Calculated properties

W2Re2S3Te5 in P3m1, no. 156 by r²SCAN+rVV10 (remark: doubtful) → enthalpy of formation -0.16 eV/atom
In8P7Sb in P-4m2, no. 115 by PET-OMAD-S (machine-learned potential) → enthalpy of formation -0.17 eV/atom
CsAgS3 in C2/c, no. 15 by DFT (PBEsol) → enthalpy of formation -0.47 eV/atom
Pd3Al2Sn3 in R-3m by hybrid DFT (HSE06) → enthalpy of formation -0.32 eV/atom